{"formula": "Li6Mn2O7", "sg": "P-1", "case": "Vac_Li^0, Li-rich", "xc": "r²SCAN", "defect formation energy [eV]": 4.26}
{"formula": "Hg8Cd3IrTe8S4", "sg": "Cm", "xc": "r2SCAN+rVV10", "largest atomic moment [μB]": 0.35, "magnetisation [T]": 0.00, "size of the spin polarisation at Fermi level [%]": 0.00, "lead of parallel spins over the best other order [meV per magnetic atom]": -7}
{"formula": "Hf2ZnAl3", "sg": "P63/mmc", "case": "(11-20) surface plane", "xc": "r²SCAN", "surface energy [J/m2]": 1.76}
{"formula": "monoclinic Cu2GeS3", "case": "Vac_S^0, S-rich", "xc": "r²SCAN", "defect formation energy [eV]": 1.70}
{"formula": "Ga8SbAs7", "sg": "F-43m", "xc": "r²SCAN", "net moment [μB/atom]": 0.00}
{"formula": "iridarsenite (IrAs2)", "xc": "r²SCAN", "energy of formation [eV/atom]": -0.56}
{"formula": "TaNb2Te6", "sg": "C2/m", "xc": "r2SCAN+D4", "volume [Å³/atom]": 26.9}
{"formula": "In31AlO48", "sg": "R3", "xc": "r2SCANh", "calculated band gap [eV]": 2.71}
{"formula": "CrB2", "sg": "R-3m", "xc": "r²SCAN", "remark": "the magnetic order is undecided", "net moment [μB/atom]": 0.00}
{"formula": "Tl2Pb2Se3", "sg": "C2/m", "case": "Vac_Se^0, Se-rich", "xc": "r2SCAN+rVV10", "defect formation energy [eV]": 2.09}
{"formula": "TiNbSbO6", "sg": "P-1", "case": "Vac_O^0", "xc": "r2SCAN+U", "change of the net moment by a vacancy [μB]": 0.00}
{"formula": "K4Hf5O12", "sg": "P-3m1", "xc": "an optimally tuned hybrid with spin-orbit coupling", "calculated band gap [eV]": 5.69}
{"formula": "Pd2InO4", "sg": "I41/a", "xc": "r²SCAN", "density [g/cm³]": 8.19, "energy above competing phases [meV/atom]": 32, "cohesive energy [eV/atom]": 4.15, "states at Fermi level [per eV per atom]": 0.19}
{"formula": "BaY2ZnO5", "sg": "Pnma", "xc": "HSE", "calculated band gap [eV]": 4.71}
{"formula": "NaNbO3", "sg": "Pmc21", "xc": "r²SCAN", "remark": "no self-trapped carrier was found", "electron self-trapping energy [eV]": 0.00}
{"formula": "orthorhombic NiSi", "sg": "Pnma", "case": "(011) surface plane", "xc": "r²SCAN", "adsorption energy of whole H2O in r2SCAN [eV]": -0.48}
{"formula": "Ni7Pt4", "sg": "P-1", "case": "(1-20) surface plane", "xc": "r²SCAN", "surface energy [J/m2]": 1.79}
{"formula": "hexagonal Ta2N", "sg": "P-31m", "xc": "r²SCAN", "net moment [μB/atom]": 0.00}
{"formula": "Ta5Se2", "sg": "I4/mmm", "case": "scheme: MBD-FI, parts: layers", "xc": "HSE06+MBD-FI (on r2SCAN+rVV10's structures)", "exfoliation energy in HSE06+MBD-FI [meV/Å²]": 40.1}
{"formula": "Cs4MgF6", "sg": "R-3c", "xc": "r2SCAN+rVV10", "volume [Å³/atom]": 21.5}
{"formula": "SmCoB", "sg": "P4/nmm", "xc": "r²SCAN", "volume [Å³/atom]": 16.6}
{"formula": "Pb2ZrTiO6", "sg": "P4mm", "case": "Vac_Pb^0", "xc": "r²SCAN", "change of the net moment by a vacancy [μB]": 0.00}
{"formula": "MgScAlO4", "sg": "R3m", "xc": "r²SCAN", "density [g/cm³]": 3.54, "energy above competing phases [meV/atom]": 54, "cohesive energy [eV/atom]": 6.33}
{"formula": "Ta2ZnGa5", "sg": "P-4m2", "case": "(111) surface plane", "xc": "r²SCAN", "work function [eV]": 4.44}